First-principles data

- monoclinic Ga2O3, Ca substituting for Ga, charge 0, spin 1/2, on the Ga site with 6 O at a mean 2.00 Å, about C1 symmetry, nucleus: Ca with 6 O at 2.14 to 2.32 Å, part of the defect, 2.32 Å from the atom with the most spin: DFT-HSE06 calcium-43 NQCC -3.97 MHz, EFG asymmetry parameter η 0.40, site spin magnetisation (Voronoi-cell integration) -0.001 electrons, s-projected spin magnetization within the atom's PAW sphere -0.001 electrons, integrated d spin density inside the atomic PAW sphere -0.001 electrons
- vacancy-compensated La-doped Pca2₁ HfO2, La on 6.25% of cation sites and vacancies on 1.56% of O sites, uniform switching with polar-spacer interchange, (111) film, ε_biax = 0%, one quasirandom Hf30La2O63 cell: DFT (LDA) (remark: not checked against measurements; another path to the same state is lower) ferroelectric switching barrier 63.5 meV per formula unit
- CCCH2CH2CO on Ir(100): optB88-vdW//rev-vdW-DF2 (remark: the same calculation in rev-vdW-DF2 missed its lab check) reaction energy to form it from the gases CH4, H2O and H2 4.00 eV
- amorphous HfO2 on amorphous InGa3Zn2O8, Hf atom (bonded to 8 O at 1.99 to 2.40 Å; 3.2 Å from the defect's centre; 2.9 Å into the amorphous HfO2 from the interface) at an O vacancy with added N (charge +4; spin moment 1 μB; 0.3 Å into the amorphous HfO2 from the interface) in a stack: r²SCAN ΔSCF on HSE06 geometries (remark: atoms' shifts narrowly missed their lab check; one small model of the interface; the mean of any spin-split line; includes a wider rearrangement of the stack; atoms move off their sites; the frozen core made Hf's shifts 21% too large in test molecules) ΔEB(Hf 4f) referenced to the average line position inside the a-HfO2 layer without the defect 0.44 eV
- amorphous Ru24Ta36C40, melt-quenched: LDA on PBEsol geometries (remark: some light atoms bonded to each other; one sample is partly crystalline; a learned potential made the glass) Fermi-level density of states 0.45 states/(eV atom)
- Pt diffusion along the coincidence interface of Rh(111) with O-terminated α-quartz SiO2(0001), matched at 13:4 surface cells, rotated by 13.9°, SiO2 strained by -1.5% and -1.5%: RPBE (remark: the same calculation in r2SCAN missed its lab check; an idealized interface) activation energy for diffusion along [-101] (including any defect formation energy) 2.19 eV, activation energy for diffusion along [1-21] (including any defect formation energy) 2.19 eV, activation energy in the easiest direction minus the bulk value -1.17 eV, Qgb − Qv + E_seg (minimum over directions, E_seg < 0 for segregation) -1.34 eV
- beta-Si3N4, C–vacancy defect pair (C_Si–V_N), N site with Si coordination number 3 and average bond distance 1.74 Å, supercell moment 0 μB for charge -1, 1 μB for charge -2, metastable atomic arrangement for charge -1: DFT-HSE06 ε(-/2-) − Ev 3.83 eV, Ec − ε(-/2-) 1.94 eV
- InP (F-43m), Si on P's site at the P core of the Lomer edge dislocation, Burgers vector 1/2⟨110⟩, line along ⟨110⟩, glide plane (001), core structure: 5/7 ring, one defect per 16.7 Å of line: DFT-r2SCAN (remark: this method missed its lab check in Si; includes the potential of a charged line, which depends on the cell; the crystal between the cell's cores is strongly sheared) Eb to the dislocation (Eb > 0 attractive), EF − E_VBM = 0.37 eV 0.86 eV, Eb to the dislocation (Eb > 0 attractive), EF − E_VBM = 0.61 eV 0.86 eV
- Be-substituted BP (F-43m, B-site dopant fraction 3.12%, dopant concentration 1.3×10²¹ cm⁻³), neutral dopants on a regular lattice, r2SCAN cell of the dopant-free crystal, SOC off: DFT-r2SCAN (remark: not checked against measurements) Fermi velocity relative to that of the undoped band, corrected for supercell zone folding 0.98, unfolded spectral weight at the Fermi wave vector kF 90 %, Be-derived fraction of the band at the Fermi level EF 3.6 %, pre-doping band weight on the replaced atom at EF 1.4 %
- amorphous In-Ga-Zn oxide (In:Ga:Zn = 1:4:1), Ga atom (bonded to 5 O; 3.28 Å from the defect) at an O vacancy holding one H (charge -1; as H on metal; the missing O was bonded to 1 In, 2 Ga and 1 Zn; nearest metals Ga at 1.7 Å, Zn at 2.1 Å, In at 2.3 Å, Ga at 2.6 Å and Ga at 3.4 Å): HSE06 on r²SCAN geometries (remark: such values missed their lab check; a learned potential made the glass; metals trap two of the electrons, and in HSE06 such forms are almost never as stable as charge +1; includes a lasting rearrangement of the glass) nuclear quadrupole coupling constant C_Q of ⁷¹Ga 16.8 MHz
- reaction Ni(Me-amd)2(g) + 2 Al(CH3)3(g) → NiAl(s) + Al(Me-amd)(CH3)2(g) + CH3NC(CH3)NCH2(g) + 1/2 H2(g) + 4 CH3(g), Me-amd: N,N'-dimethylacetamidinate: optB88-vdW//rev-vdW-DF2 (remark: this method missed its lab check, putting depositions too far uphill) ZPE-uncorrected reaction energy (electronic energies only) 4.80 eV, reaction free energy at 200 °C with each gas at 1 bar 2.12 eV, reaction free energy at 300 °C with each gas at 1 bar 1.66 eV, reaction free energy at 400 °C with each gas at 1 bar 1.20 eV
- bixbyite In2O3 (Ia-3, no. 206), Si–Zn defect pair (Si_In–Zn_In), charge 0, C1 symmetry, local vibrational mode: the 4th highest of 4 found about its light atoms, mainly a stretch of O-Si: DFT-r2SCAN (remark: the structure may be metastable in r2SCAN) fraction of the mode's kinetic energy on one O atom 1.70 Å from the defect Si atom 0.44, kinetic energy distribution (KED) fraction for the Si atom in the defect 0.21, fraction of the mode's kinetic energy on one O atom 1.66 Å from the defect Si atom 0.11, kinetic energy fraction of the mode localized on an O atom near the defect 0.10, fraction of the mode's kinetic energy on one O atom 1.69 Å from the defect Si atom 0.04, tilt of the defect Si atom's oscillation direction away from ⟨111⟩ 16 deg
- Cu2O (Pn-3m, no. 224), Cl substituting for O, net magnetization 0 μB (q = +1), 1 μB (q = 0): DFT-r2SCAN (remark: it has rearranged away from the named sites; one charge is never the lowest (negative U); one charge would lose its carrier to a band; this method missed its lab check) ε(+/0) − Ev -0.01 eV, Ec − ε(+/0) 0.80 eV
- amorphous In-Ga oxide (In:Ga = 2:1), In atom (bonded to 5 O; to 6 O without the defect; 2.53 Å from the defect) at an O vacancy (charge +2; the missing O was bonded to 2 In and 1 Ga; nearest metals Ga at 1.9 Å, In at 2.5 Å, In at 2.8 Å, In at 3.2 Å and In at 3.6 Å): HSE06 on r²SCAN geometries (remark: such values missed their lab check, which had only other elements; a learned potential made the glass; includes a lasting rearrangement of the glass) ¹¹⁵In NQCC (C_Q) -317 MHz
- interstitial H near the interface of amorphous Al2O3 on ZnO(11-20), d = 2.3 Å from interface 1 into ZnO, 1 O bond(s) for q = +1, 2 Zn bond(s) for q = -1: DFT-HSE06 (remark: one site in one model) spin-only total magnetic moment of the supercell, charge state 0 1 Bohr magnetons, d_min of the H atom (bond to Zn, q = 0) 1.923 Å, intrinsic atomic orbital (IAO) partial charge of H in charge state 0 -0.16 e, highest Hirshfeld atomic spin density, on H, q = 0 0.38 Bohr magnetons
- bare Al(111), reaction NH3 → NH2* + H* (dissociative adsorption), 1.10 nm² cell: transition-state theory on rev-vdW-DF2//r²SCAN+rVV10 (remark: r2SCAN+rVV10 missed its lab check on barriers) log10 k_ads→TS (k in s⁻¹) at 300 °C 3.5, log10 k_ads→TS (k in s⁻¹) at 400 °C 4.9
- an O vacancy near the interface of orthorhombic HfO2(100) on amorphous SiO2, 1.9 Å into the amorphous SiO2 from interface 1, total charge 0, reaction: Si-Si + H2O → Si-OH + H-Si: DFT-HSE06 (remark: one path at one site in one model; the bonds that change differ from those named; not checked against measurements) Ea,fwd 2.28 eV, barrier height for the reverse reaction 1.80 eV, energy difference between final and initial states, E_f − Ei 0.49 eV
- reaction H2* + Cl* → HCl* + H* on Al-terminated Al3Ta(110) precovered with 8.6 Cl per nm², slab cell with a surface area of 1.4 nm²: r²SCAN+rVV10//rev-vdW-DF2 (remark: not checked against measurements; the surface itself rearranges; an adsorbed state may be short-lived; the layer rearranges into a lower form than its reference; the layer has a lower arrangement that the search missed; may include a further rebuilding of the surface) reaction energy for separately adsorbed reactants and products 0.04 eV
- HCHO on clean monoclinic ZrO2(-111), adsorbed without dissociation, 0.75/nm²: r²SCAN+rVV10 (remark: a bond of the surface opens) electronic adsorption energy ΔE_ads, exothermic negative -1.84 eV
- reaction Ru(hfac)2(CO)2* → Ru(CF3C(O)CC(CF3)O)(hfac)(CO)2* + H* on Ru(0001) precovered with 23.9 B per nm², 1.59 nm² cell, hfac: hexafluoroacetylacetonate: RPBE//rev-vdW-DF2 (remark: the barrier may be too high, as the path starts above the reactants' lowest state; the search may have missed a lower arrangement of the layer) apparent activation barrier, referenced to the gas-phase reactant 2.33 eV
- complex of one oxygen vacancy and 2 hydrogen atoms near the a-HfO2/a-Al2O3 interface, at a depth of 0.1 Å in amorphous Al2O3 from interface 1: DFT-HSE06 (remark: one site in one model; a metastable level; a nearby site is lower; a lower state of another sort isn't counted; this method missed its lab check) (+2/+1) charge transition level above the a-HfO2 VBM 4.77 eV
- dimerized silicon (100)-(2×1) with one Si–H bond per dimer atom, reaction Si-H* + Mg(EtCp)2 → Si-Mg(EtCp)* + EtCpH (ligand exchange on a hydrogen-ended surface), A_cell = 1.18 nm²: r²SCAN+rVV10 (remark: not checked against measurements) energy change on reactant adsorption (adsorbed minus separated) -0.71 eV, energy of the separated products relative to the separated reactants 0.58 eV, energy change on going from infinitely separated reactants to surface-bound products, before any desorb -0.01 eV, energy change on desorption of the product molecule (adsorbed → gas) 0.59 eV
- amorphous indium gallium zinc oxide with an atomic ratio of In:Ga:Zn = 2:3:1, O atom (bonded to 1 In and 2 Ga at 1.84 to 2.15 Å) (the higher in coupling of 2 such), pristine, quenched model 7: HSE06 on r²SCAN geometries (remark: such values missed their lab check; a learned potential made the glass) nuclear quadrupole coupling constant C_Q of ¹⁷O 4.74 MHz
- amorphous La2Si2O7, one He atom, at one cell's bottleneck, in a ring of 3 La, 1 Si and 4 O atoms, centred 1.54 Å from the nearest atom of the undisturbed glass, closest contact He to O 2.30 Å: rev-vdW-DF2 on r²SCAN+rVV10 geometries (remark: not checked against measurements; a learned potential made the glass; bonds of the glass change) permeation barrier (highest point on the lowest-barrier path through the glass, relative to the free gas) 0.95 eV, migration energy Em (deepest site to the peak of the lowest-barrier path across the glass) 0.99 eV